Al0.75Sc0.25N, layered hexagonal, buckling suppressed by constraint, Zr dopant on 6.25% and compensating V_cation on 2.08% of cation sites, Al32Sc12Zr3N48 SQS supercell, one configuration, coherent with wurtzite (0001) at +3% biaxial strain by HSE06 on r²SCAN+rVV10 geometries (remark: not checked against measurements) → highest occupied level with respect to that of the wurtzite film, using the anions for alignment 0.64 eV, bottom of the conduction band relative to that in the wurtzite film after aligning at the anion sites -0.15 eV